Simulation summary

Task: estimate the GGA-PBEsol result for tetragonal CoCuMo$_2$ (P4/mmm, tetragonal).
Answer: volume 13.0 Å³ per atom

Task: estimate the PET-MAD-S 1.6 (machine-learned potential) result for TaNb2ZrN4 (R3m).
Answer: volume 11.2 Å³ per atom

Task: estimate the DFT-LDA result for orthorhombic TiSi$_2$O$_6$ (C222, orthorhombic) (-2.4% biaxial strain in the (100) plane).
Answer: volume 15.1 Å³ per atom

Task: estimate the GGA-PBEsol result for tetragonal VNbO$_4$ (I$\bar{4}$m2, tetragonal) (spins alternating (110) planes).
Answer: volume 11.7 Å³ per atom

Task: estimate the optB88-vdW result for tetragonal RhPt (P4/mmm, tetragonal) (-0.8% biaxial strain in the (110) plane).
Answer: volume 14.9 Å³ per atom

Task: estimate the r²SCAN result for orthorhombic MoAl (Cmmm, orthorhombic) (+1.5% uniaxial strain along [100]).
Answer: volume 15.2 Å³ per atom

Q: What does PET-MAD-S 1.6 (machine-learned potential) give for trigonal Sn$_2$GeSeTe$_2$ (P3m1, trigonal) (+1% biaxial strain in the (0001) plane)?
A: The volume is 30.1 Å³ per atom.

Task: estimate the GGA-PBEsol result for hexagonal PbSrTi$_2$O$_6$ (P$\bar{6}$m2, hexagonal).
Answer: volume 13.2 Å³ per atom

Task: estimate the GGA-PBE result for ZnHg3S4 (Cm).
Answer: volume 25.3 Å³ per atom

Task: estimate the GGA-PBEsol result for rhombohedral Hg₄SSeTe₂ (R3m).
Answer: volume 30.8 Å³ per atom

Task: estimate the EAM (force field) result for tetragonal Ti$_2$CoCu (P4/mmm, tetragonal) (-2% uniaxial strain along [100]).
Answer: volume 14.4 Å³ per atom

Task: estimate the GFN1-xTB (tight binding) result for monoclinic Si$_8$C$_3$Ge$_5$ (Pm, monoclinic) (at 4 GPa).
Answer: volume 17.8 Å³ per atom

Q: What does PET-OMat-S (machine-learned potential) give for orthorhombic Ni$_2$GeSi (Pmn2$_1$, orthorhombic)?
A: The volume is 12.9 Å³ per atom.

Q: What does MACE-MPA-0 (machine-learned potential) give for tetragonal TaVSe$_5$ (I4mm, tetragonal) (at 1.5 GPa)?
A: The volume is 36.0 Å³ per atom.

Task: estimate the rev-vdW-DF2 result for MoReS4 (P-6m2).
Answer: volume 17.7 Å³ per atom

Task: estimate the PBE+U result for trigonal Ag$_2$CrF$_6$ (P$\bar{3}$m1, trigonal).
Answer: volume 14.8 Å³ per atom